According to r2SCAN+SOC, monoclinic Sc$_4$SbTe$_4$ (No. 12) (remark: doubtful: it includes the strain energy of another functional's geometry) has an E$_{form}$ of -1.38 eV/atom.

According to LDA, monoclinic Cs$_2$Sr$_4$BiSbO$_{10}$ (No. 12) (remark: doubtful: it includes the strain energy of another functional's geometry) has an E$_{form}$ of -2.36 eV/atom.

At the BEEF-vdW level, fluorite-type PtAl$_2$ (311) (7.1 Å film) shows an electronic density of states near the Fermi level (within about 0.2 eV) of 0.531 states/eV per atom.

According to LDA, a neutral Ga-on-In antisite (site 1 of 3) in In3Ga2P4Sb (P1) (40-atom cell, from the pure elements) (remark: doubtful: it includes the strain energy of another functional's geometry) has an energy of formation of -0.10 eV.

At the PBEsol level, tetragonal Fe$_2$Pt$_9$Au (No. 123) shows an electronic density of states near the Fermi level (within about 0.4 eV) of 0.949 states/eV per atom, a spin polarization around the Fermi energy of -23.13 % and a largest local spin magnetic moment μ$_{spin}$ of 3.261 μ_B.

According to HISS, trigonal La$_3$Te$_2$S (No. 164) has an electronic density of states near the Fermi level (within about 0.4 eV) of 0.492 states/eV per atom.

According to r2SCAN, a neutral cadmium vacancy defect (VCd) (site 3 of 5) in monoclinic MgCd$_5$S$_4$Te$_2$ (No. 8) (36-atom cell) (remark: doubtful: the moment doesn't fit the electron count, so bands are partly filled on this k-mesh) has a total magnetic moment per cell of 1 μ_B and a largest local spin magnetic moment μ$_{spin}$ of 0.126 μ_B.

According to r2SCAN, trigonal PdAuSnSb (No. 156) has an E$_{form}$ of -0.28 eV/atom.

At the PBEsol level, the (110) surface of Ca2BiAs (P4/mmm) (12.5 Å film) shows an electronic density of states near the Fermi level (within about 0.2 eV) of 0.501 states/eV per atom.

At the HISS level, a (100) film of YIr$_2$P$_2$ (about 8 Å thick (on the ordered crystal's own axes), with Pt for the outermost Ir) shows a work function Φ of 4.49 eV.

At the LAK level, CrS2 (Pa-3) shows an electronic density of states near the Fermi level (within about 0.4 eV) of 0.119 states/eV per atom, a spin polarization around the Fermi energy of 26.67 % and a largest local spin magnetic moment μ$_{spin}$ of 2.856 μ_B.

At the PBEsol level, In substituting for Al in LaAg3Al (I4mm) (1 in 5) shows an electronic density of states near the Fermi level (within about 0.4 eV) of 0.684 states/eV per atom.